Calculated properties

tetragonal zirconium silicate (space group I41/amd, No. 141) by the RPA on the bulk modulus (on r2SCAN's orbitals) -> RPA bulk modulus 228 GPa; vs experimental value: bulk modulus 234 GPa (zircon, single crystal, 298 K, assumed K' of 4; data considered anomalous, high-pressure X-ray diffraction)
orthorhombic YGa3N4 (space group Pmn21, No. 31) by r2SCAN meta-GGA -> density 5.78 g/cc, decomposition energy (negative if stable) 140 meV/atom, cohesive energy of the solid 4.81 eV/atom
tetragonal SrPb3OSe3(100) surface (space group P4/mmm, No. 123) by r2SCAN+rVV10 (remark: perhaps lowered by a distortion) -> surface energy per unit area 0.2 J/m^2
CuW2O6 (space group Immm) by r2SCAN meta-GGA -> mean atomic volume 11 A^3/atom
hexagonal Ba2PdMoTe4 (space group P63/m, No. 176) by r2SCAN meta-GGA -> formation energy per atom -1.1 eV/atom
hexagonal strontium carbonate(10-10) surface (space group P62, No. 171) by r2SCAN meta-GGA (remark: perhaps lowered by a distortion) -> surface energy per unit area 0.1 J/m^2
FeSi3P5 (space group P1) by r2SCAN+rVV10 -> density 3.47 g/cc, decomposition energy (negative if stable) 41 meV/atom, cohesive energy of the solid 4.37 eV/atom
hexagonal LiCaP (space group P63mc, No. 186) by r2SCAN meta-GGA -> formation energy per atom -1.2 eV/atom
Zr2CO6 (space group P-1) by r2SCAN+rVV10 -> mean atomic volume 12 A^3/atom
orthorhombic AlTiTaN4 (space group Imma, No. 74) by r2SCAN meta-GGA -> formation energy per atom -1.4 eV/atom
monoclinic HgCdO2(11-1) surface (space group P21/c, No. 14) by r2SCAN+rVV10 -> surface energy per unit area 0.8 J/m^2
monoclinic TaNb2C3 (space group C2/m, No. 12) by r2SCAN meta-GGA -> formation energy per atom -0.7 eV/atom
CuCoF3 (space group Pmn21) by r2SCAN+U -> formation energy per atom -1.9 eV/atom
rhombohedral LiFe3Pd4Al8 (space group R-3m, No. 166) by r2SCAN meta-GGA -> density 6.31 g/cc, decomposition energy (negative if stable) 38 meV/atom, cohesive energy of the solid 4.36 eV/atom, electronic density of states at the Fermi level N(EF) 0.38 per eV per atom
triclinic NiAgZnBi2 (space group P1, No. 1) by r2SCAN+rVV10 -> formation energy per atom -0.1 eV/atom
Cr2V2O2(BO4)(PO4) (space group C2) by r2SCANh -> magnetic moment per atom 0.0 μB per atom
triclinic SiBAsO6 (space group P1, No. 1) by the RPA on formation and cohesion (on r2SCAN's orbitals) -> RPA energy of formation ΔEf -2.25 eV/atom, E_coh (RPA) 5.31 eV/atom
FeTiO3F (space group Cc) by r2SCAN+U -> calculated minimum vertical gap between the valence and conduction bands 2.69 eV
tetragonal YMnCoSi2(103) surface (space group P4/nmm, No. 129) by r2SCAN meta-GGA -> WF 3.9 eV
GeSe2 (space group P-3m1) by r2SCAN+rVV10 -> magnetic moment per atom 0.0 μB per atom
monoclinic Mo2SiO6 (space group C2/m, No. 12) by r2SCAN meta-GGA -> formation energy per atom -2.1 eV/atom
rhombohedral Y2CoSe2F4 (space group R3m, No. 160) by r2SCAN+rVV10 -> density 5.45 g/cc, decomposition energy (negative if stable) 94 meV/atom, cohesive energy of the solid 5.59 eV/atom
orthorhombic Ge2Se5 (space group C2221, No. 20) by r2SCAN+rVV10 -> density 4.64 g/cc, decomposition energy (negative if stable) 31 meV/atom, cohesive energy of the solid 3.32 eV/atom
orthorhombic MnFe2P3 (space group Pnma, No. 62), double counting: fixed, bands: pbesol, kelvin: 600 by PBEsol+DMFT at 600 K with a fixed double counting -> proportion of states on the magnetic ions at the poorer edge of the DMFT band gap, defined as 0 if the gap is absent or set by a broad band 0.00 %
YW4B (space group Cm) by r2SCAN meta-GGA -> calculated band gap Eg 0.0 eV
monoclinic Na2HgSiO4 (space group Pc, No. 7) by HSE06 hybrid DFT -> calculated minimum vertical gap between the valence and conduction bands 3.18 eV, calculated E_gap with SO coupling 3.10 eV
Y4C2SBrCl (space group P63mc) by HSE06 hybrid DFT -> calculated band gap Eg 1.1 eV
K2Fe2Cl7 (space group Imma) by r2SCAN+U+rVV10 -> calculated band gap Eg 0.8 eV
Ta2MoN (space group P4/nmm) by r2SCAN meta-GGA -> density 13.78 g/cc, decomposition energy (negative if stable) 216 meV/atom, cohesive energy of the solid 7.16 eV/atom, electronic density of states at the Fermi level N(EF) 0.51 per eV per atom
CuHfSnO5 (space group Cmc21) by r2SCAN+rVV10 -> formation energy per atom -2.3 eV/atom
tetragonal ScW (space group P4/nmm, No. 129) by r2SCAN meta-GGA -> formation energy per atom 0.1 eV/atom
hexagonal ScCrCAs (space group P63mc, No. 186) by r2SCAN meta-GGA -> formation energy per atom -0.5 eV/atom